DFT results

IrPd3 (P-3m1), (10-10) surface, 9.4 Å film
functional: DFT-PBEsol
calculated band-gap energy: 0.00 eV

In2Ga3N5 (R3m), neutral Li_i, pure-element reservoirs, 30-atom supercell
functional: PET-OMat-S (machine-learned potential)
defect formation energy: 0.08 eV

Zr2SnPtS8 (C2/m)
functional: PBE+D3(BJ)
calculated direct gap Eg,dir: 0.897 eV

Ta2Ga3Ag3 (P-4m2)
functional: MACE-MPA-0 (machine-learned potential)
atomic volume: 16.9 Å3/atom